| formula | case | method | remark | energy barrier with respect to the adsorbed state [eV] | transition-state level, with the zero of energy at the separated reactants [eV] |
|---|---|---|---|---|---|
| methylated a-SiO₂ slab modeling SiOCH, bearing 2.8 Si-CH₃ groups and 1.4 OH groups per nm² | reaction O-H* + HfCpCl3 → O-Hf(C5H5)Cl2* + HCl (HfCpCl3 = trichloro(cyclopentadienyl)hafnium), 1.45 nm² of surface per supercell | HSE06-D3(BJ)//r2SCAN+rVV10 | r2SCAN+rVV10 missed its lab check on barriers; one patch of a glass that a learned potential made; the slab may have a lower form | 0.49 | -0.41 |